Computed values

Compound & System & Functional & Remark & Lower limit of log10 of the uptake rate on TiN(100) over that on SiO2 (250 °C) & Lower limit of log10 of the uptake rate on TiN(100) over that on SiO2 (400 °C) & Lower limit of log10 of the uptake rate on TiN(100) over that on SiO2 (550 °C) & Upper limit of log10 of the uptake rate on TiN(100) over that on SiO2 (250 °C) & Upper limit of log10 of the uptake rate on TiN(100) over that on SiO2 (400 °C) & Upper limit of log10 of the uptake rate on TiN(100) over that on SiO2 (550 °C) \\
\hline
bare TiN(100) versus amorphous SiO2 with 4.1 OH per nm² & initial uptake of MoO2Br2 after the inhibitor aniline (100 Pa; a layer with a one-molecule gap in each cell wherever it stays), precursor at 10 Pa & transition-state theory on rev-vdW-DF2//r²SCAN+rVV10 (no better than guessing on published processes) & this method missed its lab check on sticking probabilities; first steps on ideal surfaces, not a film's selectivity; one patch of a glass that a learned potential made; the limits are for a further step that takes 1 s or no time; the slab has a lower form; this approach missed its lab check on selectivity; uptake on TiN(100) may be too high & 3.4 & 3.8 & 4.0 & 6.5 & 6.2 & 6.0 \\